Calculated properties

We ran ωB97X-D3(BJ) on gaseous Hf(N(CH3)2)F3 and found that its dipole moment is 2.83 D.
We ran scalar-relativistic r²SCAN on an isolated Ag⁰–Pt⁰ atom pair (sign convention: + for a positive Pt end, state: lowest found) and found that its dipole moment at R = 0.9 Å is 0.64 D, its dipole moment at R = 1 Å is 1.92 D, its dipole moment at R = 1.1 Å is -0.86 D, its dipole moment at R = 1.2 Å is 0.94 D, its dipole moment at R = 1.3 Å is 1.06 D and its dipole moment at R = 1.4 Å is 0.60 D.
We ran ωB97M-V without VV10//ωB97X-D3(BJ) on gaseous BClI2 (name: chlorodiiodoborane) and found that its dipole moment is 0.09 D.
When an isolated Na⁰–Hf⁰ atom pair (sign convention: + for a positive Hf end, state: lowest found) is calculated with scalar-relativistic r²SCAN, the dipole moment at R = 1.2 Å is -0.21 D, the dipole moment at R = 1.3 Å is -0.67 D, the dipole moment at R = 1.4 Å is -1.11 D, the dipole moment at R = 1.5 Å is -1.28 D, the dipole moment at R = 1.6 Å is -1.52 D and the dipole moment at R = 1.8 Å is -2.11 D.
When an isolated P⁰–Ta⁰ atom pair (sign convention: + for a positive Ta end, state: lowest found) is calculated with scalar-relativistic r²SCAN, the dipole moment at R = 2 Å is 3.76 D.
We ran ωB97M-V without VV10//ωB97X-D3(BJ) on gaseous SnH2(thf) (name: dihydrido(tetrahydrofuran)tin) and found that its dipole moment is 4.49 D.
When gaseous NH2F (name: fluoroamine) is calculated with ωB97M-V without VV10//ωB97X-D3(BJ), the dipole moment is 2.27 D and the mean static electronic polarizability ⟨α⟩ is 2.20 Å3.
We ran ωB97M-V without VV10//ωB97X-D3(BJ) on gaseous MoCl5(NMe3) (name: pentachloro(trimethylamine)molybdenum) and found that its dipole moment is 5.36 D.
When gaseous MoS (name: molybdenum monosulfide) is calculated with ωB97M-V without VV10//ωB97X-D3(BJ), the dipole moment is 4.69 D.
When gaseous Sb(NMe2) is calculated with PBE0-D3(BJ) (remark: a ground state's spin is unsure), the dipole moment is 1.06 D, the HOMO level is -4.98 eV, the calculated HOMO-LUMO energy gap is 2.49 eV, the ZPE correction to the electronic energy is 212.2 kJ mol⁻¹, the absolute entropy at 298 K (standard state) is 341 J/(mol K) and the harmonic frequency of the mode with the highest IR intensity is 2974 cm⁻¹.
We ran ωB97M-V without VV10//ωB97X-D3(BJ) on gaseous SiH3(Me-amd) (name: (N,N'-dimethylacetamidinato)silane) and found that its dipole moment is 3.09 D.
When gaseous WBr5 is calculated with PBE0-D3(BJ) (remark: spin-orbit coupling is treated only roughly), the electric dipole moment is 0.81 D, the HOMO energy is -6.82 eV, the calculated HOMO–LUMO energy gap is 2.20 eV, the zero-point correction is 11.2 kJ mol⁻¹ and the standard molar entropy S°_m(298 K) is 453 J/(mol K).
When gaseous c-C4H7F (name: fluorocyclobutane) is calculated with ωB97M-V without VV10//ωB97X-D3(BJ), the dipole moment is 1.96 D and the mean static electronic polarizability ⟨α⟩ is 7.19 Å3.
We ran ωB97X-D3(BJ) on gaseous Mo(CH3CH(CH3)O)Cl4 and found that its dipole moment is 5.60 D.
When gaseous In(C5H10NOS)(Et)2 (C5H10NOS has SMILES CCN(CC)C(=O)[S-]) (from the crystal with space group P21/c, 4 formula units per primitive cell) is calculated with rev-vdW-DF2, the dipole moment is 1.99 D, the lowest harmonic vibrational frequency is 24 cm⁻¹, the mean In-S bond length is 2.626 Å and the mean In-C bond length is 2.179 Å.
When gaseous Ru(cyclo[C(C(CH3)2)CHCHC(CH3)CHCH])(tmm) (tmm: trimethylenemethane) is calculated with ωB97X-D3(BJ), the dipole moment is 2.05 D.
When gaseous AuMe3(OH2) is calculated with PBE0-D3(BJ), the dipole moment is 3.14 D, the HOMO level is -6.24 eV, the calculated HOMO-LUMO energy gap is 5.15 eV, the ZPE correction to the electronic energy is 350.8 kJ mol⁻¹, the absolute entropy at 298 K (standard state) is 424 J/(mol K) and the harmonic frequency of the mode with the highest IR intensity is 477 cm⁻¹.
We ran scalar-relativistic r²SCAN on an isolated Mg⁰–Pt⁰ atom pair (sign convention: + for a positive Pt end, state: lowest found) and found that its dipole moment at R = 0.6 Å is 0.58 D, its dipole moment at R = 0.7 Å is -0.79 D, its dipole moment at R = 0.8 Å is -0.61 D, its dipole moment at R = 0.9 Å is 1.87 D, its dipole moment at R = 1 Å is 2.38 D and its dipole moment at R = 1.1 Å is -2.20 D.
When gaseous Ag(MeCp) (name: (methylcyclopentadienyl)silver) is calculated with ωB97M-V without VV10//ωB97X-D3(BJ), the dipole moment is 4.22 D.
We ran scalar-relativistic r²SCAN on an isolated Co⁰–Te⁰ atom pair (sign convention: + for a positive Te end, state: lowest found) and found that its dipole moment at R = 0.3 Å is -0.06 D, its dipole moment at R = 0.35 Å is 1.28 D, its dipole moment at R = 0.4 Å is 0.70 D, its dipole moment at R = 0.45 Å is -0.96 D, its dipole moment at R = 0.5 Å is -0.65 D and its dipole moment at R = 0.6 Å is -1.07 D.
We ran PBE0-D3(BJ) on gaseous GeMe3(dmae) (dmae: 2-dimethylaminoethoxo) and found that its dipole moment is 1.65 D, its HOMO level is -6.29 eV, its calculated HOMO-LUMO energy gap is 6.03 eV, its ZPE correction to the electronic energy is 667.7 kJ mol⁻¹, its absolute entropy at 298 K (standard state) is 513 J/(mol K) and its harmonic frequency of the mode with the highest IR intensity is 2945 cm⁻¹.
When gaseous ScS (name: scandium monosulfide) is calculated with ωB97M-V without VV10//ωB97X-D3(BJ), the dipole moment is 5.70 D.
We ran scalar-relativistic r²SCAN on an isolated Ne⁰–Rh⁰ atom pair (sign convention: + for a positive Rh end, state: lowest found) and found that its dipole moment at R = 1.8 Å is -0.97 D, its dipole moment at R = 2 Å is -2.14 D, its dipole moment at R = 2.2 Å is -1.62 D, its dipole moment at R = 2.4 Å is -1.20 D, its dipole moment at R = 2.6 Å is -0.86 D and its dipole moment at R = 2.8 Å is -0.60 D.
We ran ωB97M-V without VV10//ωB97X-D3(BJ) on gaseous Si(SiH3)F2 (name: difluoro(silyl)silicon) and found that its dipole moment is 1.80 D.
When gaseous WOCl4(PMe3) is calculated with PBE0-D3(BJ), the dipole moment is 6.39 D, the HOMO level is -7.85 eV, the calculated HOMO-LUMO energy gap is 3.71 eV, the ZPE correction to the electronic energy is 325.1 kJ mol⁻¹, the absolute entropy at 298 K (standard state) is 536 J/(mol K) and the harmonic frequency of the mode with the highest IR intensity is 1030 cm⁻¹.
When gaseous Al(OSiH2OSiH2OSiH2OSiH2CH3)(CH3)2 is calculated with ωB97X-D3(BJ), the dipole moment is 3.85 D.
We ran ωB97M-V without VV10//ωB97X-D3(BJ) on gaseous SiH3(OiPr) (name: isopropoxysilane) and found that its dipole moment is 1.27 D.
We ran ωB97X-D3(BJ) on gaseous Ga(C2H5)2(CH3O) and found that its dipole moment is 1.67 D.
When gaseous Mn(EtCp)2 (name: bis(ethylcyclopentadienyl)manganese) is calculated with ωB97M-V without VV10//ωB97X-D3(BJ) (remark: a ground state's spin is unsure), the dipole moment is 0.79 D.
We ran rev-vdW-DF2 on gaseous Mo(C5H4tBu)2O (from the crystal with space group C2/c, 2 formula units per primitive cell) and found that its dipole moment is 2.51 D, its mean Mo-O bond length is 1.727 Å and its mean Mo-C bond length is 2.386 Å.
We ran ωB97M-V without VV10//ωB97X-D3(BJ) on gaseous RhCp(C4H6) (name: (butadiene)(cyclopentadienyl)rhodium) and found that its dipole moment is 0.81 D.
We ran PBE0-D3(BJ) on gaseous SeMe(SiMe3) and found that its dipole moment is 1.74 D, its HOMO level is -6.18 eV, its calculated HOMO-LUMO energy gap is 5.86 eV, its ZPE correction to the electronic energy is 391.4 kJ mol⁻¹, its absolute entropy at 298 K (standard state) is 431 J/(mol K) and its harmonic frequency of the mode with the highest IR intensity is 859 cm⁻¹.